According to r²SCAN, D022 Ni₃Nb(001) surface (NbNi termination above 2 Ni) has a work function of 4.3 eV.
At the r²SCAN level, Ta₄SiC₂(100) surface (Cmcm, #63) (Ta₄SiC₂ termination above Ta₄SiC₂) shows a work function of 4.1 eV.
According to r²SCAN, Y₈SiSe₄S₃(101̄1) surface (R3̄m, #166) (2 Y termination above Se₂S₂) has a work function of 3.3 eV.
At the r²SCAN level, A15 IrCr₃(110) surface (half a layer of Cr termination above Cr and Ir) shows a work function of 4.0 eV.
According to r²SCAN, Zn₂Mg₅(001) surface (C2/c, #15) (Mg termination above Zn) has a work function of 3.8 eV.
According to r²SCAN, Rh₃ScSi₇(101̄1) surface (R3̄c, #167) (half a layer of RhSi termination above Si, Si, RhSi and Sc) has a work function of 4.5 eV.
According to r²SCAN, NaV₃P₃O₁₂(110) surface (Ima2, #46) (Na termination above 2 O, O and 2 P) has a work function of 5.5 eV.
At the r2SCAN+rVV10 level, InAgSiSe₄(110) surface (I4̄, #82) (half a layer of Se termination above Se and AgSi) shows a work function of 5.9 eV.
At the r²SCAN level, the (001) surface of NbPt2 (Immm) (ending in Pt over Nb) shows a work function of 5.2 eV.
According to r²SCAN, Pt₃MnCa₂(011̄2) surface (R3̄m, #166) (half a layer of Ca termination above MnPt) has a work function of 3.2 eV.
At the r²SCAN level, FeAg₃F₈(010) surface (P1, #1) (2 F termination above 2 Ag) shows a work function of 6.7 eV.
According to r²SCAN, Cu₂SrGe₂(001) surface (I4/mmm, #139) (Ge termination above 2 Cu) has a work function of 4.7 eV.